r2SCAN run on ZnO in F-43m, +1.5% uniaxial strain along [001] finished: average κL at 300 K = 54.18 W/m-K, 300 K lattice thermal conductivity (LTC) transverse to the c axis = 52.92 W/m-K, lattice contribution to the c-axis thermal conductivity at 300 K = 56.69 W/m-K, direction-averaged lattice contribution to the thermal conductivity at 300 K with every element isotopically pure = 60.74 W/m-K [experiment: unstrained ZnO (P63mc): thermal conductivity 54 W/(m K) (single crystal, along c, 300 K); unstrained ZnO (wurtzite, P63mc): thermal conductivity 60 W/(m K) (300 K), thermal conductivity 60 W/(m K) (in the basal plane)]